the Ag(111) surface carrying 13.9 adsorbed nitrogen atoms per nm², with no termination before adsorption (0.86 nm² supercell) was studied in r2SCAN+rVV10 (remark: a rebuilt layer, which a real surface needn't reach; from a provisional projection; the slab may be too thin), where its ICOHP averaged over the bonds from added N to its Ag neighbours (6 bonded, one or more over 0.6 Å higher than the N) equals -2.05 eV and its average N-Ag bond order (ICOBI) for added N bonded to 6 Ag (at least one of them more than 0.6 Å above the N) equals 0.29.